First-principles data

Q: What does transition-state theory on ωB97M-V//r2SCAN+rVV10 give for HfCl4 adsorbed on a full inhibitor layer of butylamine (bound by BuNH2 + OH* → C4H10N* + H2O; 4.2 per nm²), less one molecule per cell, on a-HfO2 with a surface OH coverage of 6.7 per nm² (1.19 nm² supercell) (remark: not checked against measurements; one patch of a glass that a learned potential made; with estimated vibrations)?
A: The Arrhenius activation energy of molecular desorption (250 °C) is 2.21 eV, the log10 of the rate constant of molecular desorption in s⁻¹ (150 °C) is -9.2, the log10 of the rate constant of molecular desorption in s⁻¹ (250 °C) is -4.2 and the log10 of the rate constant of molecular desorption in s⁻¹ (350 °C) is -0.8.

Q: What does ωB97M-V//ωB97X-D3(BJ) give for the gas-phase dissociative ionization e⁻ + SnMe3(dmp) → SnMe3⁺ + dmp + 2 e⁻ (dmp: 3-dimethylaminopropyl) (remark: not checked against measurements)?
A: The thermochemical threshold energy at 0 K is 9.25 eV.

Q: What does r2SCAN+rVV10//rev-vdW-DF2 give for *MoO2(NH)Br + *H → *MoO2(NH) + *HBr over Mo/N-terminated β-phase Mo2N(001) (remark: the same calculation in rev-vdW-DF2 missed its lab check; the program warned about an electronic state; only an estimate, as no saddle converged)?
A: The activation barrier from the separately adsorbed reactants is 3.03 eV.

Q: What does HSE give for Li at the Zn position complexed with F at the O position in IGZO [P2/m] (Ga and Zn ordered in rows, charge +1, spin 1/2, on the O site with 3 In and 1 Zn at a mean 2.12 Å, about Cs symmetry, nucleus: O with 2 Ga at 1.91 to 2.09 Å and 2 Zn at 1.98 to 2.02 Å, 2.69 Å from the atom with the most spin, mean of 2 alike)?
A: The net p spin on the atom (in its PAW sphere) is 0.038 electrons.